Computed values

Compound, Symmetry, System, Theory, Remark, Result
OH-terminated α-cristobalite SiO2(101) with 4.9 OH nm⁻² as single silanols, -, "reaction O-H* + SiMeCl3 → O-SiMeCl2* + HCl (first ligand exchange), 1.63 nm² cell", RPBE//r2SCAN+rVV10, r2SCAN+rVV10 missed its lab check on barriers, "energy barrier, largest rise from a minimum to a saddle point 1.15 eV; reverse Ea, largest rise from a local minimum to a saddle along the reverse path 1.46 eV"
amorphous indium zinc oxide with an atomic In:Zn ratio of 5:1, -, "O atom (bonded to 3 In and 1 Zn; to 3 In without the defect; 2.66 Å from the defect) at interstitial H (charge -1; as H on metal; nearest metals In at 1.8 Å, In at 1.9 Å, In at 3.0 Å, In at 3.5 Å and Zn at 3.6 Å)", r2SCAN, such values missed their lab check; a learned potential made the glass; usually not the lowest form at this charge, ¹⁷O quadrupole coupling C_Q (eQV_zz/h) 2.90 MHz; ηQ 0.72
amorphous indium gallium oxide with an atomic In:Ga ratio of 1:1, -, "Ga atom (neighbours O at 1.83, 1.87, 1.87 and 2.29 Å; H at 1.73 Å; nearest metal Ga at 3.09 Å; 1.73 Å from the defect) at an O vacancy holding two H (charge +2; as one H on metal and a hydroxyl; the missing O was bonded to 3 Ga; nearest metals Ga at 1.9 Å, Ga at 2.0 Å, Ga at 2.4 Å, In at 3.3 Å and Ga at 3.3 Å)", LAK on r2SCAN geometries, such values missed their lab check; a learned potential made the glass, ⁷¹Ga C_Q 9.6 MHz; ηQ 0.55
gas-phase dissociation MgPh2⁻ → MgPh + Ph⁻, -, -, ωB97M-V//ωB97X-D3(BJ), not checked against measurements, D(0 K) 2.50 eV
the reaction cyclo[CH(O)CHCH2CH2CHCH]* + O* → cyclo[CH(O)CHCHCH2CHCH]* + OH* on Rh(100), -, -, harmonic transition-state theory on optB88-vdW//rev-vdW-DF2, the same calculation in rev-vdW-DF2 missed its lab check on barriers, "200 °C forward rate constant per site at unit coverages, log10(k/s⁻¹) -0.4; 300 °C forward rate constant per site at unit coverages, log10(k/s⁻¹) 1.9; 400 °C forward rate constant per site at unit coverages, log10(k/s⁻¹) 3.5"
bixbyite-structure Y2O3(111) surface hydroxylated with 3.1 bridge-bonded OH per nm², -, "reaction O-H* + Y(EtCp)3 → O-Y(EtCp)2* + EtCpH (first ligand exchange), 1.94 nm² cell", ωB97M-V//r2SCAN+rVV10, r2SCAN+rVV10 missed its lab check on barriers, apparent barrier referenced to separated reactants -0.66 eV; reverse barrier from the adsorbed products 0.82 eV
amorphous 1:2:1 indium-gallium-zinc oxide, -, "O atom (neighbours Ga at 1.83 Å (which has 4 O), In at 2.10 Å (5 O), In at 2.16 Å (5 O)), defect-free, quenched sample 7", LAK ΔSCF on r2SCAN geometries, not checked against measurements; a learned potential made the glass, core-electron binding energy shift ΔCEBE of O 1s from the O mean in the defect-free film -0.19 eV
pristine Mo(110), -, "band of the C-H stretch of CH3 bonded to N (the lower in wavenumber of 2 such; 2 modes per cell) at the reacting site before the step NMe2* + H* → HNMe2 (earlier: HNMe2 dissociates at a bond to H), 1.1 nm² cell", r2SCAN+rVV10, such values missed their lab check in r2SCAN+rVV10, mean harmonic wavenumber weighted by IR intensity 2870 cm⁻¹; anharmonicity-corrected wavenumber (Morse model) 2718 cm⁻¹; ω_harm (D in place of H) 2075 cm⁻¹
the aqueous cleavage of the W-O bond of WO2(OH)-OWO2OH (a cluster model of WO3) by OH⁻, -, "3 further explicit waters, etchant at 1 mol/L, hydrolysis", ωB97M-V/SMD//B3LYP-D4, "this method missed its lab check; the vibrations don't confirm a saddle; the metal has fewer neighbors than in many solids, so may react far more easily than its film; the metal may hold too few waters; ωB97M-V's barriers on metals are below measured ones; forms with a further bridge, which can be much lower, were left out", contribution of the gas-phase electronic energy to Δ‡G at T = 25 °C 56.8 kJ mol⁻¹; continuum solvation contribution to ΔG‡ at 25 °C -14.5 kJ mol⁻¹; ZPE correction to the activation free energy at 25 °C -6.3 kJ mol⁻¹; thermal enthalpy contribution to the Gibbs free energy of activation at 25 °C -0.8 kJ mol⁻¹; entropy term (-TΔS) of the free energy barrier at 25 °C 0.5 kJ mol⁻¹
zircon-type ZrSiO4, -, "complex of a substitutional yttrium impurity at the zirconium site and a substitutional fluorine impurity at the oxygen site (Y(Zr)–F(O)), charge +1, spin 1/2, about C1 symmetry, nucleus: Si with 4 O at 1.60 to 1.67 Å, 1.67 Å from the atom with the most spin", HSE06, the isotropic part lacks core polarization, ²⁹Si Fermi contact term 22.0 MHz; axial component b of the ²⁹Si hyperfine tensor (A∥ = a + 2b) -0.73 MHz
amorphous InGaZnO4 generated with a cooling rate of 3 K/ps, -, "Zn atom (bonded to 3 O at 1.88 to 1.95 Å), defect-free, quenched sample 6", r2SCAN with semicore states, such values missed their lab check; a learned potential made the glass, ⁶⁷Zn quadrupolar coupling constant C_Q 55.4 MHz
bare (100)-oriented TiN surface, -, "ordered monolayer of the carboxylic acid C7H5F9O2 (R-COOH → RCOO* + ½ H2, R = 1H,1H,2H,2H-perfluorohexyl), 3.2 molecules per nm², 2 per cell", optB88-vdW on rev-vdW-DF2 geometries, not checked against measurements, monolayer formation energy per molecule from the uncoated substrate and the vapor (negative values favorable) -3.04 eV
ZrSi2, Cmcm, "S migration by the interstitial mechanism, at rest S takes a site of Si and pushes that atom out", RPBE on rescaled r2SCAN geometries, not checked against measurements, diffusion barrier in the (010) plane without zero-point correction 1.02 eV; energy barrier to diffusion parallel to the (010) plane with zero-point vibrational energy from r2SCAN 1.01 eV
the gas-phase abstraction Pt(MeCp)(CH3)3 + Br → Pt(MeCp)(CH2)(CH3)2 + HBr, -, -, PBE0-D3(BJ) on a saddle from the learned potential OrbMol-v2, not checked against measurements; DFT didn't confirm this saddle, relative electronic energy of the doublet TS (separated reactants = 0) -13.6 kJ mol⁻¹
the reaction Cu(CH3NC(CH2)NCH3)* → Cu* + CH3NC(CH2)NCH3* on Al/Cu-terminated θ-CuAl2(101), -, -, harmonic transition-state theory on RPBE//rev-vdW-DF2, the saddle has no imaginary mode on a rigid slab, "log10 of the forward rate coefficient in s⁻¹ at 200 °C 7.7; log10 of the forward rate coefficient in s⁻¹ at 300 °C 8.6; log10 of the forward rate coefficient in s⁻¹ at 400 °C 9.3; log10(k_rev/s⁻¹) at 300 °C, per site at unit coverages 6.8"
"single B atom on suspended monolayer h-BN with a tetravacancy formed by removing one N and its three nearest neighbours, its 6 edge atoms substituted by O", -, at the transition state for passing through, r2SCAN+rVV10, "the top is that of leaving the landing site, not of the opening itself; changing places with one of the sheet's atoms may be far easier", "ω_max of the guest (harmonic, fixed sheet) 125 cm⁻¹; 2nd highest guest harmonic frequency in the rigid-sheet approximation 112 cm⁻¹; 3rd highest normal-mode wavenumber of the guest with the substrate frozen, imaginary modes negative -100 cm⁻¹"
adsorbed Si3H8 → adsorbed SiH3SiHSiH3 + adsorbed H on Ni/Si-terminated NiSi(111) bearing 0.6 iPr-dad ligands per nm², -, "1.54 nm² cell, iPr-dad: 1,4-diisopropyl-1,4-diazabutadiene", optB88-vdW//rev-vdW-DF2, not checked against measurements; an adsorbed state may be short-lived, reaction energy for separately adsorbed reactants and products -1.30 eV
interstitial H near the interface of amorphous Al2O3 on monolayer MoS2, -, "0.3 Å into the monolayer MoS2 from interface 2, bonded to 1 O at charge +1, bonded to 1 S at charge -1, Fermi level at the VBM of monolayer MoS2, against H2 molecules", HISS, one site in one model; includes a wider rearrangement of the stack; its depth differs with its charge; not checked against measurements, formation energy (q = +1) -3.94 eV
the reaction MoOCl3* → MoOCl2* + Cl* on Si-terminated Mo3Si(110) precovered with 17.7 Si per nm², -, 1.35 nm² cell, RPBE//rev-vdW-DF2, this method puts whole depositions too far uphill; the surface itself rearranges; an adsorbed state may be short-lived; the search may have missed a lower arrangement of the layer, reaction energy for separately adsorbed reactants and products -0.68 eV
single interstitial Mg atom in a-SiOCN:H with 11% H, -, mean over cells' lowest sites, r2SCAN+rVV10 on r2SCAN geometries, not checked against measurements; the glass is a bond-switching model, charge-state transition level (2+/0) referenced to the VBM 1.93 eV
a single P adatom on bare MgO(100), -, -, PBEsol, not checked against measurements, "adatom adsorption energy, E_ads = E(slab+atom) − E(slab) − E(atom) -1.465 eV"
"layered hexagonal GaN alloyed with Li and Si (8.33% and 16.7% of the cation sublattice, respectively), flat layers imposed", -, "stress-free, one quasi-random Ga36Si8Li4N48 cell", r2SCAN+rVV10, -, mean qB(Ga) 1.70 e; mean qB(Si) 3.13 e; mean qB(Li) 0.88 e; mean qB(N) -1.87 e
"fluorinated β-Ga2O3(010), θ(F) = 11.6 nm⁻²", -, "ligand transfer F* + BCl3 → Cl* + BFCl2, which hands Cl to a top Ga atom (originally bonded to 3 F and 2 O), 1.37 nm² cell", RPBE//r2SCAN+rVV10, "not checked against measurements; the ligand ends on another atom; the surface is metastable, as it has a lower form", reaction energy from the most strongly bound state found to the separated products -0.38 eV
SiHI2 on Si-terminated CoSi2(111) with 1.3 iPr-amd nm⁻² preadsorbed, -, "1.49 nm² cell, iPr-amd: N,N'-diisopropylacetamidinate", rev-vdW-DF2, this method missed its lab check on clean surfaces; an adsorbed state may be short-lived; the clean surface's cell may differ in width, change in adsorption energy relative to the clean surface (positive = weaker binding) 0.25 eV
gaseous W(CO)(N2), -, name: carbonyl(dinitrogen)tungsten, binary-encounter-Bethe (BEB) theory on G0W0 levels//ωB97X-D3(BJ), not checked against measurements; a ground state's spin is unsure, peak electron-impact TICS 14.0 Å²; electron energy E_max at peak ionization cross section 70 eV
the reaction H2O2* → OOH* + H* on Ir(111) precovered with 2.9 PF3 per nm², -, 1.03 nm² cell, harmonic transition-state theory on RPBE//rev-vdW-DF2, "may be too fast, as any rise to the separated fragments isn't counted; a reactant or product has no intact minimum; further bonds break past the saddle", log10 of the forward rate coefficient in s⁻¹ at 200 °C 6.1; log10 of the forward rate coefficient in s⁻¹ at 300 °C 7.3; log10 of the forward rate coefficient in s⁻¹ at 400 °C 8.1
monoclinic ZrO2, P21/c, "substitutional silicon impurity at the zirconium site (Si(Zr)), charge -1, C1 symmetry", PBEsol at r2SCAN's lattice, -, average Si–O bond length over 3 bonds to the defect Si 1.694 Å
adlayer of NiCp on Al-terminated NiAl(100), -, 1.49 nm² cell, rev-vdW-DF2, "a forced packing, past saturation", work function at an adsorbate density of 5.4 nm⁻² 4.50 eV; average Bader charge per adsorbate at a coverage of 5.4 nm⁻² -1.30 e
reaction N2H4* + F* → NH2NH* + HF* on Ru(0001) precovered with 11.8 F per nm², -, 1.02 nm² cell, r2SCAN+rVV10//rev-vdW-DF2, not checked against measurements; an adsorbed state may be short-lived, reaction energy for separately adsorbed reactants and products -0.30 eV
rutile SnO2, P42/mnm, "Hg on Sn's site, charge 0, spin 1, about D2h symmetry, nucleus: O with 2 Sn at 2.04 Å and 1 Hg at 2.13 Å, 2.13 Å from the atom with the most spin, mean of 2 alike", DD-PBE0 on HSE06 geometries, -, isotropic ¹⁷O hyperfine constant A_iso -36.3 MHz; ¹⁷O anisotropic HFCC A_aniso (A∥ = A_iso + 2A_aniso) -17.6 MHz; ¹⁷O quadrupole coupling constant 8.50 MHz; Voronoi spin population of the atom 0.206 electrons
Si0.5Ge0.5(100)-(2×1) with the dangling bond of every dimer atom saturated by one H, -, "Cl atom (bonded to Ta; Cl-Ta 2.34 Å; one of 4 alike) of intact adsorbed TaCl5, coverage 0.82 per nm²", r2SCAN ΔSCF on r2SCAN+rVV10 geometries, not checked against measurements; one random arrangement of the alloy, "Cl 2p3/2 chemical shift referenced to gas-phase TaCl5, mean of 5 Cl bonded to Ta -2.33 eV; initial-state contribution to the Cl 2p3/2 core-level shift relative to Cl bonded to Ta in gaseous TaCl5, a mean over 5 such atoms -0.83 eV; ΔBE_final(Cl 2p3/2) vs. Cl bonded to Ta in gas-phase TaCl5, averaged over 5 atoms of this kind -1.50 eV"
AlN, -, "complex of a substitutional zirconium impurity at the aluminum site and a substitutional boron impurity at the aluminum site (Zr(Al)–B(Al)), charge -1, Cs symmetry, atom: the defect's B, with 3 N as neighbours", r2SCAN, -, "single-atom spring constant k_max along the stiffest direction with all other atoms clamped 37.1 eV/Å²; on-site IFC (intermediate axis, other atoms fixed) 25.7 eV/Å²; on-site force constant along the softest direction (all other atoms fixed) 12.6 eV/Å²"